Within SOGGA11, SrMoSe4 (I41/a) (remark: doubtful: it includes the strain energy of another functional's geometry) is found to have a formation energy of -0.54 eV per atom. YKSTe (R3m) was studied in MACE-MPA-0 (machine-learned potential), where its formation energy equals -1.60 eV per atom. Within r2SCAN meta-GGA, SrGe4Se5 (Immm) is found to have a formation energy of -0.53 eV per atom. Within DFT (PBEsol), In2SnTe5 (P1) is found to have a formation energy of -0.14 eV per atom.